{"formula": "cubic carbon", "sg": "Fd-3m", "case": "complex formed by a C self-interstitial and a S substitutional, charge +2, C1 symmetry, local vibrational mode: the 2nd highest of 3 found about its light atoms, mostly of atoms other than the defect's C", "xc": "HSE06 at r2SCAN's lattice", "harmonic frequency [1/cm]": 1560}
{"formula": "α-cristobalite SiO2(101) with a single-silanol density of 4.9 nm⁻²", "case": "band of the bend of OH bonded to Hf and Si (one mode per cell) at the reacting site after the step O-HfCl3* + H2O2 → O-HfCl2(OOH)* + HCl (earlier: HfCl4 binds at O-H and loses Cl as HCl), computational cell 1.6 nm² in area", "xc": "rev-vdW-DF2", "remark": "such values missed their lab check in r2SCAN+rVV10; the product may have lower forms", "harmonic vibrational frequency [1/cm]": 1184}
{"formula": "β-Si3N4(0001) surface terminated with 6.0 NH2 and 6.0 NH per nm²", "case": "band of the antisymmetric N-H stretch of weakly hydrogen-bonded NH2 bonded to Si (5 modes per cell) at the reacting site before the step N-MoF5* + NH3 → N-MoF4(NH2)* + HF (earlier: MoF6 binds at N-H and loses F as HF; one surface proton had also moved), computational cell 1.5 nm² in area", "xc": "rev-vdW-DF2", "remark": "such values missed their lab check in r2SCAN+rVV10", "intensity-weighted average harmonic wavenumber [1/cm]": 3502}
{"formula": "hexagonal lanthanum(III) oxide", "case": "O self-interstitial, charge 0, at a 6-fold site of O, Ci but nearly C2h symmetry, local vibrational mode: the only one, mainly a stretch of O-O", "xc": "PBEsol at r2SCAN's lattice", "remark": "its lab check passed, but had no case like this", "harmonic frequency [1/cm]": 912}
{"formula": "magnesium monoxide", "case": "B substitutional on Mg, charge +1, C3v symmetry, local vibrational mode: the 2nd highest of 3, mostly of atoms other than the defect's B", "xc": "PBEsol at r2SCAN's lattice", "remark": "its lab check passed, but had no case like this", "harmonic frequency [1/cm]": 837}
{"formula": "dimerized Si(100)-(2×1) slab with one Si–OH and one Si–H bond per dimer (all Si–OH on the same side of the row)", "case": "band of the O-H stretch of OH bonded to Hf and Si (one mode per cell) at the reacting site before the step O-H* + O-HfCl3* → (O)2HfCl2* + HCl (earlier: HfCl4 binds at O-H and loses Cl as HCl), computational cell 1.2 nm² in area", "xc": "DFT (PBEsol)", "harmonic vibrational frequency [1/cm]": 3505}
{"formula": "clean Si0.5Ge0.5(001)-(2×1) surface", "case": "band of the umbrella of SiH3 bonded to Si (one mode per cell) at the reacting site after the step Si2H6(g) → Si2H5* + H* (at the two atoms of one dimer (bare Si and bare Si)), computational cell 2.5 nm² in area", "xc": "r2SCAN+rVV10", "remark": "the product may have lower forms", "harmonic vibrational frequency [1/cm]": 855, "harmonic vibrational frequency upon H-to-D isotopic substitution [1/cm]": 637}
{"formula": "Si0.75Ge0.25(001) slab with 2×1 reconstruction and H passivation of the remaining surface sites", "case": "band of the symmetric Si-H stretch of SiH3 bonded to Si (2 modes per cell) at the reacting site after the step Si2H6(g) → SiH3* + SiH3* (at the two atoms of one dimer (bare Si and bare Si)), computational cell 2.4 nm² in area", "xc": "rev-vdW-DF2", "remark": "the product may have lower forms", "intensity-weighted average harmonic wavenumber [1/cm]": 2122}
{"formula": "wurtzite ZnO", "sg": "P63mc", "case": "Al on Zn's site next to Na on Zn's site, charge 0, C1 symmetry, local vibrational mode: the 3rd highest of 7", "xc": "RPBE at r2SCAN's lattice", "remark": "its lab check passed, but had no case like this", "harmonic frequency [1/cm]": 680}
{"formula": "pristine Ru(0001)", "case": "band of the C-H stretch of CH3 bonded to three Ru (one mode per cell) at the reacting site after the step AlMe2(OiPr) → AlMe(OiPr)* + Me*, computational cell 1.0 nm² in area", "xc": "r2SCAN+rVV10", "remark": "such values missed their lab check in r2SCAN+rVV10; the product may have lower forms", "harmonic vibrational frequency [1/cm]": 2836, "anharmonic wavenumber ν̃_anh (Morse approximation) [1/cm]": 2693, "harmonic vibrational frequency upon H-to-D isotopic substitution [1/cm]": 2086}
{"formula": "rutile SnO2", "sg": "P42/mnm", "case": "N on O's site next to Zn on Sn's site, charge +3, C1 symmetry, local vibrational mode: the 2nd highest of 3, an asymmetric O-N-O stretch", "xc": "r2SCAN meta-GGA", "remark": "its lab check passed, but had no case like this", "harmonic frequency [1/cm]": 1154, "harmonic LVM frequency (defect nitrogen as ¹⁵N instead of ¹⁴N) [1/cm]": 1129, "harmonic wavenumber after ¹⁶O → ¹⁸O isotopic substitution of one oxygen atom 1.27 Å from the defect's nitrogen [1/cm]": 1139}
{"formula": "4H-carborundum", "case": "complex formed by a P substitutional on Si and a P substitutional on C, 4H polytype, charge 0, Cs symmetry, local vibrational mode: the 3rd highest of 3, mostly of atoms other than the defect's P, in a phonon gap", "xc": "PBEsol at r2SCAN's lattice", "remark": "its lab check passed, but had no case like this", "harmonic frequency [1/cm]": 696}
{"formula": "hydroxylated alpha-Al2O3 (1-102) carrying 4.1 × 10¹⁴ terminal and 4.1 × 10¹⁴ bridging OH per cm²", "case": "band of the bend of OH bonded to three Al (the highest in wavenumber of 4 such; 3 modes per cell) at the reacting site after the step O-H* + HfCl4 → O-HfCl3* + HCl, computational cell 1.2 nm² in area", "xc": "DFT (PBEsol)", "remark": "such values missed their lab check in r2SCAN+rVV10; the product may have lower forms", "intensity-weighted average harmonic wavenumber [1/cm]": 1277}
{"formula": "gallium(III) antimonide", "case": "complex formed by the Sb vacancy and a Be substitutional on Ga, charge 0, Cs symmetry, local vibrational mode: the 2nd highest of 3, mainly a stretch of Sb-Be", "xc": "HSE06 at r2SCAN's lattice", "harmonic mode frequency ω (64-site supercell, Brillouin zone sampled at one point) [1/cm]": 524}
{"formula": "tetragonal zirconium(IV) silicate", "sg": "I41/amd", "case": "complex formed by H at an interstitial site and the Zr vacancy, charge -3, C1 symmetry, local vibrational mode: the only one, mainly a stretch of O-H", "xc": "PBEsol at r2SCAN's lattice", "harmonic frequency [1/cm]": 3339}
{"formula": "clean AlN(10-10) slab", "case": "band of the antisymmetric Al-N stretch of N bonded to three Al and Hf (the 3rd highest in wavenumber of 3 such; one mode per cell) at the reacting site after the step Hf(NMe2)4 → Hf(NMe2)3* + NMe2*, computational cell 0.9 nm² in area", "xc": "DFT (PBEsol)", "remark": "the product may have lower forms", "harmonic vibrational frequency [1/cm]": 660}